DFT results

- hexagonal OsO2F4 (P61), +0.5% biaxial strain in the (0001) plane: HSE06+D3(BJ) calculated band gap 3.86 eV
- cubic MgLuCu2 (Fm-3m): PET-OMat-S (machine-learned potential) bulk modulus 70 GPa
- cubic CoCl2 (cobalt dichloride) (Fm-3m): M08-SO (remark: not the ground state) net moment 1.00 μB per atom
- trigonal Ga2Al2PAs3 (P3m1): DFT-PBEsol hole mass (harmonic mean over directions) 0.192 m_e